[HSE06 with spin–orbit coupling] Ca2ZnP2 [Cmc21]: ratio of electrical conductivity to relaxation time at 900 K without doping = 0.00016 ×10¹⁸ per Ω m s
[HSE06 with spin–orbit coupling] Sn3S4 [R-3m]: intrinsic electrical conductivity in the a direction divided by the relaxation time at 300 K = 140 ×10¹⁸ per Ω m s, intrinsic electrical conductivity in the a direction divided by the relaxation time at 600 K = 150 ×10¹⁸ per Ω m s, intrinsic electrical conductivity in the a direction divided by the relaxation time at 900 K = 160 ×10¹⁸ per Ω m s, intrinsic electrical conductivity in the c direction divided by the relaxation time at 300 K = 50 ×10¹⁸ per Ω m s, intrinsic electrical conductivity in the c direction divided by the relaxation time at 600 K = 49 ×10¹⁸ per Ω m s, intrinsic electrical conductivity in the c direction divided by the relaxation time at 900 K = 50 ×10¹⁸ per Ω m s